First-principles data

formula; space group; method; formation energy per atom [eV atom⁻¹]
Cd4Zn3HgSe8 (cadmium zinc mercury selenide); Cm; PET-MAD-S 1.6 (machine-learned potential); -0.73